First-principles data

When HfZrTiPd4As4 [Pm, no. 6] (at 600 K) is calculated with r2SCAN meta-GGA (remark: metallic, and in good metals electrons carry most of the heat; the lattice part leaves out scattering by electrons, so may be too high), the κL along a is 1.2 W/m·K, the κ_lat (b axis) is 1.6 W/m·K and the c-axis lattice thermal conductivity is 1.6 W/m·K. When MgAl2TeSe3 [P1, no. 1] (at 600 K) is calculated with r2SCAN+rVV10, the κ_lat is 3.4 W/m·K, the isotopically pure lattice thermal conductivity is 3.5 W/m·K, the lattice thermal conductivity at a grain size of 100 nm is 2.3 W/m·K, the lattice thermal diffusivity αL is 2.3 mm²/s, the volumetric heat capacity at constant volume is 1.50 MJ/(m³ K) and the Cv-weighted anharmonic phonon linewidth as % of frequency is 1.9. We ran r2SCAN meta-GGA on zirconium silicate [I41/amd, no. 141] (at 600 K) and found that its κ_lat is 10 W/m·K, its isotopically pure lattice thermal conductivity is 10 W/m·K, its lattice thermal conductivity at a grain size of 100 nm is 7.7 W/m·K, its lattice thermal diffusivity αL is 3.1 mm²/s, its volumetric heat capacity at constant volume is 3.32 MJ/(m³ K) and its Cv-weighted anharmonic phonon linewidth as % of frequency is 1.9. When Ca9Sn3N2 [P-3m1, no. 164] (at 600 K) is calculated with r2SCAN meta-GGA (remark: metallic, and in good metals electrons carry most of the heat; the lattice part leaves out scattering by electrons, so may be too high), the κ_lat is 1.6 W/m·K, the isotopically pure lattice thermal conductivity is 1.6 W/m·K, the lattice thermal conductivity at a grain size of 100 nm is 1.3 W/m·K, the lattice thermal diffusivity αL is 1.0 mm²/s, the volumetric heat capacity at constant volume is 1.58 MJ/(m³ K) and the Cv-weighted anharmonic phonon linewidth as % of frequency is 5.4.